Computed values

Calculations on a free-standing (110) film of 6 cation layers cut from tetragonal (P42/nmc) HfO2 (indexed on a 3.6 × 3.6 × 5.2 Å cell, with 2 H2O taken up on each face per 26 Å² cell) with r2SCAN+rVV10 (remark: not checked against measurements; it may have no barrier to the lower form; only metastable) yield a mean cation Bader charge in cation layer 1 (counted from the surface, mean of both faces) of 2.70 e, a mean cation Bader charge in cation layer 2 (counted from the surface, mean of both faces) of 2.66 e and a mean cation Bader charge in cation layer 3 (counted from the surface, mean of both faces) of 2.67 e.

Calculations on an H atom (neighbours Ga at 2.20 Å (which has 3 O); nearest O at 2.68 and 2.76 Å; H at 0.771 Å) at an O vacancy holding two H (charge +1; as H2; the missing O was bonded to 3 Ga; nearest metals Ga at 1.9 Å, Ga at 2.4 Å, Ga at 2.8 Å, Ga at 3.0 Å and Ga at 3.2 Å) in a-In–Ga–Zn–O with cation ratio In:Ga:Zn = 1:4:1 with r2SCAN (remark: a learned potential made the glass; this form is never the stable one in HSE06) yield a net s spin on the atom (in its PAW sphere) of -0.011 electrons.

Calculations on CH3CC on Co(0001) with r2SCAN+rVV10//rev-vdW-DF2 (remark: the same calculation in rev-vdW-DF2 missed its lab check) yield a formation energy (against CH4(g) and H2(g)) of 3.25 eV.

Calculations on Fe(i) in boron carbide [Cm] with r2SCAN yield a Bader charge of the Fe atom (defect charge +1) of 0.64 e, a Bader charge of the Fe atom (defect charge 0) of 0.40 e, a Bader charge of the Fe atom (defect charge -1) of 0.29 e and a Bader charge of the Fe atom (defect charge -2) of 0.21 e.

Calculations on the formation of [TiO(C4H2O4)(H2O)3] from [Ti(OH)4(H2O)2] and C4H4O4 in aqueous solution with release of 2 H2O (ligand, in any protonation state: maleate) with LC-ωPBE-D3(BJ)/SMD//B3LYP-D4 with no outer waters (remark: not checked against measurements, and ωB97M-V/SMD's mean absolute error on binding constants is 8.1 log units) yield a log10 of the equilibrium constant at 25 °C of 9.2.

With ωB97M-V/SMD//B3LYP-D4 with 12 explicit outer waters plus a DLPNO-CCSD(T) correction found without them, we obtain for [Ga(H2O)6]^3+ + C2O4^2- = [Ga(C2O4)(H2O)4]^+ + 2 H2O (aqueous) (ligand, in any protonation state: oxalate) (remark: the same calculation in ωB97M-V/SMD missed its lab check; the method's mean absolute error on like measurements is 2.3 log units) a log10 of the binding constant at 25 °C of 15.0.

Calculations on aqueous [Ni(NH3)6]²⁺ (octahedral, triplet) with B3LYP-D4/C-PCM with no outer waters yield a bond length from Ni to ammonia of 2.158 Å.

With RPBE-D3//r2SCAN+rVV10, we obtain for dimethylaluminum chloride (DMAC) adsorbed on Cl-terminated Ge(111) with one Cl per outermost Ge atom (undissociated, 0.80 molecules/nm²) (remark: not checked against measurements) an adsorption energy (against half a free [AlMe2Cl]2 molecule) of 0.24 eV.